DFT results

Na$_{3}$S$_{6}$Sb$_{2}$Sc (C2/m, #12) / r²SCAN / theoretical spin-orbit-corrected direct band-gap energy 1.82 eV